Calculated properties

crystal & system & theory & remark & energy change on filling the oxygen vacancy from ½Cl$_2$ (charge 0 before and +1 after, Fermi level at the conduction band edge, negative if favourable) [eV] & energy change on filling the oxygen vacancy from ½Cl$_2$ (charge +2 before and +1 after, Fermi level at the conduction band edge, negative if favourable) [eV] \\
\hline
Cl occupying the oxygen site in underdense a-InGaZnO$_4$ (ρ = 5.24 g cm⁻³) & O site with d(O–Ga) = 1.82 Å, d(O–Zn) = 1.90 Å, d(O–In) = 2.11 Å in the defect-free cell & DD-PBE0 & a learned potential made the glass; not checked against measurements; one site in one model & -1.32 & -3.27 \\